(101) face of low cristobalite (SiO2) bearing 4.9 Cl atoms per nm², etch step (*O)SiCl3 + HCl(g) + H2O(g) → *OH + H2O(g) + SiCl4(g) (HCl breaking the last Si-O back bond, with H2O as the proton's relay; once the site has reacted with 2 HCl), 1.63 nm² slab model / transition-state theory on HSE06-D3(BJ)//r2SCAN+rVV10 (remark: r2SCAN+rVV10 missed its lab check on barriers) / log10 of the rate constant of crossing the barrier in s⁻¹ (from the adsorbed state, 25 °C) -17.4 / log10 of the rate constant of crossing the barrier in s⁻¹ (from the adsorbed state, 250 °C) -5.4 / log10 of the rate constant of crossing the barrier in s⁻¹ (from the adsorbed state, 600 °C) 0.9